Simulation summary

[DFT (r2SCAN)] V3B2 in P4/mbm, (100) surface, 8.6 Å film (remark: doubtful: it includes the strain energy of another functional's geometry): surface energy = 4.1 J/m2